Simulation summary

Compound  System  Functional  Remark  Mean energy of the lowest majority-spin Nb d level in the conduction band (above the valence band edge) [eV]  Bottom of the lowest majority-spin Nb d level in the conduction band (above the valence band edge) [eV]  Top of the lowest majority-spin Nb d level in the conduction band (above the valence band edge) [eV]  Electron occupancy of the lowest spin-up (majority) Nb d level in the conduction band [%]  Share on Nb of the lowest majority-spin Nb d level in the conduction band [%]
R3m phase of InGaZnO4 with niobium impurities occupying 6.25% of the zinc lattice sites (7.7×10²⁰ per cm³)  Ga and Zn ordered into separate layers, periodic impurities in the neutral charge state, lattice vectors from r2SCAN before doping, SOC off  TASK on r²SCAN geometries  not checked against measurements; dopant states pin the Fermi level, so the carrier count is an estimate  3.72  3.71  3.72  89  77
R3m InGaZnO4 with 25% of the Ga atoms replaced by Nb (3.1×10²¹ cm⁻³)  crystal with separate Ga and Zn layers, neutral dopants in a periodic supercell, undoped r2SCAN lattice parameters, Cs site symmetry, without SOC  HSE06 on r²SCAN geometries  not checked against measurements; another form is close in energy, and other methods may prefer it  2.95  2.90  3.01  100  76
β-Ga2O3 (C2/m) with substitutional Nb_Ga at a concentration of 1.6×10²¹ cm⁻³ (4.17% of Ga sites)  periodic supercell, dopant charge state q = 0, site next to 6 O, undoped r2SCAN cell parameters, site point group m, SOC not included  HSE06 on r²SCAN geometries  not checked against measurements; dopant states pin the Fermi level, so the carrier count is an estimate  4.48  4.47  4.49  100  79
SnO2 (tetragonal, P42/mnm) with 3.12% Nb occupancy of the Sn site (8.6×10²⁰ cm⁻³)  non-SOC calculation, ordered array of neutral impurities, host at its undoped r2SCAN lattice constants  TASK on r²SCAN geometries  not checked against measurements; dopant states pin the Fermi level, so the carrier count is an estimate  3.21  3.19  3.23  88  74